Calculated properties

orthorhombic Si2CP4 (Aea2), +5.4% shear, axes [010] and [100] by sX-LDA => theoretical E_g 0.21 eV